CsPbPSe4 (space group Pnma)
functional: r²SCAN+rVV10
minimum P–Se interatomic distance: 2.20 Å
minimum Pb–Se interatomic distance: 3.01 Å
minimum Cs–Se interatomic distance: 3.53 Å

RbVF$_{4}$·2H$_{2}$O (space group No. 15)
functional: r²SCAN+U
minimum O–H interatomic distance: 0.99 Å
minimum H–F interatomic distance: 1.57 Å
minimum V–F interatomic distance: 1.91 Å
minimum Rb–F interatomic distance: 2.85 Å

CaMnFeF$_{6}$ (space group No. 102)
functional: r²SCAN+U
minimum Fe–F interatomic distance: 2.04 Å
minimum Mn–F interatomic distance: 2.09 Å
minimum Ca–F interatomic distance: 2.21 Å

D022-ordered CrNi$_{3}$
functional: r2SCAN
minimum Cr–Ni interatomic distance: 2.47 Å
nearest-neighbour spacing d(Ni–Ni): 2.47 Å

KGa$_{3}$I$_{8}$ (space group No. 12)
functional: r²SCAN+rVV10
minimum Ga–I interatomic distance: 2.54 Å
minimum K–I interatomic distance: 3.56 Å

wolframite-type MnReO$_{4}$
functional: r²SCAN+U
minimum Re–O interatomic distance: 1.80 Å
minimum Mn–O interatomic distance: 2.12 Å

TiTa$_{2}$Ir (space group No. 131)
functional: r2SCAN
nearest-neighbour spacing d(Ti–Ti): 2.54 Å
nearest-neighbour spacing d(Ta–Ta): 2.55 Å
minimum Ta–Ir interatomic distance: 2.84 Å

Ba$_{9}$Al$_{4}$ (space group No. 87)
functional: r2SCAN
minimum Ba–Al interatomic distance: 3.51 Å

Y$_{3}$AuGa$_{3}$ (space group No. 12)
functional: r2SCAN
nearest-neighbour spacing d(Ga–Ga): 2.57 Å
minimum Au–Ga interatomic distance: 2.58 Å
minimum Y–Ga interatomic distance: 3.06 Å

ordered TaTe$_{1.5}$S$_{0.5}$ (space group No. 187)
functional: r²SCAN+rVV10
minimum Ta–S interatomic distance: 2.54 Å
minimum Ta–Te interatomic distance: 2.78 Å

CeMnIrO6 (space group P-31c, No. 163)
functional: r²SCAN+U
minimum Ir–O interatomic distance: 1.95 Å
minimum Mn–O interatomic distance: 2.15 Å
minimum Ce–O interatomic distance: 2.24 Å

In$_{2}$ZrS$_{3}$ (space group No. 11)
functional: r²SCAN+rVV10
minimum Zr–S interatomic distance: 2.51 Å
minimum In–S interatomic distance: 2.76 Å

RbPaV$_{2}$O$_{8}$ (space group No. 164)
functional: r2SCAN
minimum V–O interatomic distance: 1.61 Å
minimum Pa–O interatomic distance: 2.16 Å
minimum Rb–O interatomic distance: 3.11 Å

Fr$_{2}$GaCl$_{5}$ (space group No. 107)
functional: r²SCAN+rVV10
minimum Ga–Cl interatomic distance: 2.22 Å
minimum Fr–Cl interatomic distance: 3.61 Å

La$_{5}$Ag$_{3}$ (space group No. 123)
functional: r2SCAN
minimum La–Ag interatomic distance: 3.27 Å

WRuPt4 (space group C2/m)
functional: r2SCAN
nearest-neighbour spacing d(Pt–Pt): 2.69 Å
minimum Ru–Pt interatomic distance: 2.75 Å
minimum W–Pt interatomic distance: 2.75 Å

Sr$_{4}$Nb$_{2}$O$_{9}$ (space group No. 1)
functional: r2SCAN
minimum Nb–O interatomic distance: 1.85 Å
minimum Sr–O interatomic distance: 2.33 Å

Fr$_{2}$SnPo$_{3}$ (space group No. 12)
functional: r²SCAN+rVV10
minimum Sn–Po interatomic distance: 2.79 Å
minimum Fr–Po interatomic distance: 3.86 Å

TlCdTeCl (space group No. 156)
functional: r²SCAN+rVV10
minimum Cd–Cl interatomic distance: 2.55 Å
minimum Cd–Te interatomic distance: 2.82 Å
minimum Tl–Cl interatomic distance: 3.09 Å

K$_{3}$LuSi$_{2}$O$_{7}$ (space group No. 194)
functional: r2SCAN
minimum Si–O interatomic distance: 1.62 Å
minimum Lu–O interatomic distance: 2.21 Å
minimum K–O interatomic distance: 2.79 Å

V$_{2}$Pd (space group No. 129)
functional: r2SCAN
nearest-neighbour spacing d(V–V): 2.56 Å
minimum V–Pd interatomic distance: 2.59 Å

NaRhBi (space group P4/nmm)
functional: r2SCAN
minimum Rh–Bi interatomic distance: 2.71 Å
minimum Na–Bi interatomic distance: 3.16 Å

Mn$_{2}$Fe$_{3}$Ga$_{3}$ (space group No. 47)
functional: r2SCAN
minimum Fe–Ga interatomic distance: 2.58 Å
nearest-neighbour spacing d(Fe–Fe): 2.59 Å
minimum Mn–Ga interatomic distance: 2.59 Å

Sc$_{4}$Zn$_{2}$GaAl (space group No. 166)
functional: r2SCAN
minimum Sc–Zn interatomic distance: 2.84 Å
minimum Sc–Ga interatomic distance: 2.85 Å
minimum Sc–Al interatomic distance: 2.91 Å

Ni$_{2}$RhZnN (space group No. 123)
functional: r2SCAN
minimum Ni–N interatomic distance: 1.86 Å
minimum Rh–N interatomic distance: 2.02 Å
minimum Rh–Zn interatomic distance: 2.63 Å

Ca2CdBiSb (space group Cmc21)
functional: r²SCAN+rVV10
minimum Cd–Bi interatomic distance: 2.89 Å
minimum Cd–Sb interatomic distance: 2.90 Å
minimum Ca–Bi interatomic distance: 3.19 Å

TaVW$_{14}$ (space group No. 65)
functional: r2SCAN
nearest-neighbour spacing d(W–W): 2.73 Å
minimum Ta–W interatomic distance: 2.74 Å
minimum V–W interatomic distance: 2.74 Å

Ni$_{3}$GeB (space group No. 194)
functional: r2SCAN
nearest-neighbour spacing d(B–B): 1.93 Å
minimum Ni–B interatomic distance: 2.00 Å
minimum Ni–Ge interatomic distance: 2.43 Å

RbLuCuTe$_{3}$ (space group No. 63)
functional: r²SCAN+rVV10
minimum Cu–Te interatomic distance: 2.59 Å
minimum Lu–Te interatomic distance: 2.98 Å
minimum Rb–Te interatomic distance: 3.63 Å

BiSnMoO$_{6}$ (space group No. 102)
functional: r²SCAN+U
minimum Mo–O interatomic distance: 1.89 Å
minimum Sn–O interatomic distance: 2.04 Å
minimum Bi–O interatomic distance: 2.22 Å

MnPdAs (space group No. 6)
functional: r2SCAN
minimum Mn–As interatomic distance: 2.45 Å
minimum Pd–As interatomic distance: 2.63 Å

TlVAsI$_{6}$ (space group No. 149)
functional: r²SCAN+U+rVV10
minimum V–I interatomic distance: 2.85 Å
minimum As–I interatomic distance: 2.87 Å
minimum Tl–I interatomic distance: 3.40 Å